Calculated properties

formula; symmetry; case; theory; remark; substitutional energy [eV]
Bi2SbSe3; P-3m1; arsenic substitutional on bismuth (site 2 of 2), 1 out of 12; rVV10; -; 0.78
Nb5Se4; I4/m; Ru substituting for Nb (7-fold site), 1 in 15; PBEsol; -; 1.54
Tl4PbTe3; I4/mcm; Cl substituting for Te (8-fold site), 1 in 12; rMS-RPBEl; doubtful; -0.37
C54 RuAl2; -; osmium substitutional on ruthenium, 1 out of 8; r2SCAN; -; 0.41
Hf3Zn3N; Fd-3m; selenium substitutional on nitrogen, 1 out of 4; MACE-MPA-0 (machine-learned potential); -; 3.18
C15 NbCr2; -; palladium substitutional on chromium, 1 out of 16; OFR2; doubtful: it includes the strain energy of another functional's geometry; 0.34
pyrochlore calcium pyrotantalate; -; bismuth substitutional on calcium, 1 out of 8; rev-vdW-DF2; doubtful: it includes the strain energy of another functional's geometry; 5.69
Cd6SSe2Te3; Pmm2; Sb substituting for Se, 1 in 4; HSE06; -; 2.26
Rb2CdGe; Cmcm; arsenic substitutional on germanium, 1 out of 8; SG4; doubtful: it includes the strain energy of another functional's geometry; -0.77
lithium indium double tungstate; C2/c; zinc substitutional on lithium, 1 out of 4; vdW-DF2; doubtful: it includes the strain energy of another functional's geometry; 2.81
W2TiMoS8; P3m1; vanadium substitutional on molybdenum, 1 out of 4; PET-OMAD-S (machine-learned potential); doubtful: it includes the strain energy of another functional's geometry; -0.13
Zr3Ti3GaSb2; P-62m; lead substitutional on antimony, 1 out of 6; r2SCAN; -; 1.46